Calculated properties

According to PET-OMAD-S (machine-learned potential), In1 Mg2 Pd1 (space group P4/mmm, No. 123) (remark: doubtful: the cell and its end members may not have kept one structure) has an enthalpy of mixing ΔH_mix from the Pm3̄m end members Pd₃In and Mg₃In of -179.6 meV/atom.
At the PET-OMAD-S (machine-learned potential) level, In1 Mg1 Pd2 (space group P4/mmm, No. 123) (remark: doubtful: the cell and its end members may not have kept one structure) shows an enthalpy of mixing ΔH_mix from the Pm3̄m end members Pd₃In and Mg₃In of -327.5 meV/atom.